First-principles data

RPBE predicts that Nb2AsP in Imm2 has an electronic DOS in a window of about ±0.4 eV centered on the Fermi energy of 0.320 states/eV per atom.

PBE gives PrSbTe in P4/nmm an electronic DOS in a window of about ±0.4 eV centered on the Fermi energy of 2.645 states/eV per atom, a DOS spin polarization near EF of 90.77 % and a maximum atom-resolved spin moment of 1.976 Bohr magnetons.

r2SCAN gives TiZrN2 in C2/m an electronic DOS in a window of about ±0.4 eV centered on the Fermi energy of 0.395 states/eV per atom.

SCAN gives TaNbS2Se2 in P3m1 (SL with (m, n) = (2, 2)) (remark: doubtful) an electronic DOS in a window of about ±0.4 eV centered on the Fermi energy of 0.645 states/eV per atom.

AM05 gives CoIr in R-3m (SL with (m, n) = (1, 1)) (remark: not the ground state) an electronic DOS in a window of about ±0.4 eV centered on the Fermi energy of 1.344 states/eV per atom, a DOS spin polarization near EF of -19.79 % and a maximum atom-resolved spin moment of 1.707 Bohr magnetons.

LAK gives Cd4SSe2Te in Pmmm an electronic DOS in a window of about ±0.4 eV centered on the Fermi energy of 0.115 states/eV per atom.

PBE gives ZrTi2VSi2Ge2 in Pmm2 (SL with (m, n) = (1, 1)) an electronic DOS in a window of about ±0.4 eV centered on the Fermi energy of 0.621 states/eV per atom.

PBE gives FePt2Ni in P4/mmm an electronic DOS in a window of about ±0.4 eV centered on the Fermi energy of 0.927 states/eV per atom, a DOS spin polarization near EF of -48.13 % and a maximum atom-resolved spin moment of 3.178 Bohr magnetons.

r2SCAN predicts that hexagonal MnNiGe has an electronic DOS in a window of about ±0.4 eV centered on the Fermi energy of 0.539 states/eV per atom, a DOS spin polarization near EF of -37.78 % and a maximum atom-resolved spin moment of 3.604 Bohr magnetons.

r2SCAN predicts that TaNbRe2 in C2/m has an electronic DOS in a window of about ±0.4 eV centered on the Fermi energy of 0.522 states/eV per atom.

LDA predicts that Ti4Si2PbGe in Pmmm (SL with (m, n) = (2, 2)) (remark: doubtful: the cells may differ in a second way, such as a distortion that only some of them made, so their differences needn't come from the stated change) has an electronic DOS in a window of about ±0.4 eV centered on the Fermi energy of 0.698 states/eV per atom.

PBEsol predicts that NiB in Cmcm has an electronic DOS in a window of about ±0.4 eV centered on the Fermi energy of 0.312 states/eV per atom.

WC gives CrMoN2 in P3m1 (2 + 2 superlattice) an electronic DOS in a window of about ±0.4 eV centered on the Fermi energy of 0.538 states/eV per atom.

PBEsol gives MnNi3Al2Zn2 in P4mm (SL with (m, n) = (2, 2)) an electronic DOS in a window of about ±0.4 eV centered on the Fermi energy of 0.504 states/eV per atom, a DOS spin polarization near EF of -15.20 % and a maximum atom-resolved spin moment of 2.465 Bohr magnetons.

r2SCAN+SOC gives TiNbMo2 in C2/m an electronic DOS in a window of about ±0.4 eV centered on the Fermi energy of 0.996 states/eV per atom.

LAK predicts that Zr2Ta2C2PN in P4/mmm (SL with (m, n) = (3, 3)) has an electronic DOS in a window of about ±0.4 eV centered on the Fermi energy of 0.348 states/eV per atom.